{"formula": "KAg3Se2", "sg": "C2/m", "xc": "r²SCAN", "net moment [μB per atom]": 0.00}
{"formula": "ScTc2Al", "sg": "Fm-3m", "xc": "r²SCAN", "net moment [μB per atom]": 0.00}
{"formula": "spinel cadmium aluminate", "sg": "Fd-3m", "xc": "HSE06", "net moment [μB per atom]": 0.00}
{"formula": "Sr2Cu2O5", "sg": "Pbam", "xc": "r²SCAN", "net moment [μB per atom]": 0.00}
{"formula": "LiAg3Br4", "sg": "P-43m", "xc": "r2SCAN+rVV10", "net moment [μB per atom]": 0.00}
{"formula": "cubic perovskite cesium europium chloride", "xc": "r2SCAN+rVV10", "net moment [μB per atom]": 1.40}
{"formula": "CaIn2Te3I2", "sg": "P3m1", "xc": "r2SCAN+rVV10", "net moment [μB per atom]": 0.00}
{"formula": "CsZnAs", "sg": "Imma", "xc": "r²SCAN", "net moment [μB per atom]": 0.00}
{"formula": "Zn14I2O21", "sg": "P-31m", "xc": "r²SCAN", "net moment [μB per atom]": 0.00}
{"formula": "SrSnSeS", "sg": "I-4m2", "xc": "vdW-DF3-opt2", "net moment [μB per atom]": 0.00}
{"formula": "NaSr2IO6", "sg": "R-3", "xc": "r2SCAN+rVV10", "net moment [μB per atom]": 0.00}
{"formula": "barium pernitride", "sg": "P3_121", "xc": "r²SCAN", "net moment [μB per atom]": 0.00}